Simulation summary

Q: What does r2SCAN give for NaZnCO3F (P-6m2, no. 187)?
A: The effective mass of electrons is 0.45 m_e.

Q: What does GLLB-SC give for cubic aluminum monophosphide?
A: The effective mass of electrons is 0.33 m_e.

Task: estimate the PBEsol result for CdZrO3 (R3c) (+0.5% biaxial strain in the (10-10) plane).
Answer: effective mass of electrons 0.41 m_e

Task: estimate the PBEsol result for ordered ZnGe0.5Si0.5N2 (P2_1, no. 4).
Answer: effective mass of electrons 0.26 m_e

Task: estimate the GLLB-SC result for PbSi4C5 (I-4, no. 82).
Answer: effective mass of electrons 0.36 m_e

Q: What does PBE give for delafossite CuTaN2 (R-3m) (+0.8% biaxial strain in the (10-10) plane) (remark: doubtful)?
A: The effective mass of electrons is 0.39 m_e.

Task: estimate the PBEsol result for TiSiC2 (Ima2, no. 46).
Answer: effective mass of electrons 0.84 m_e

Task: estimate the PBE result for LiBeAs (P4/nmm, no. 129).
Answer: effective mass of electrons 0.31 m_e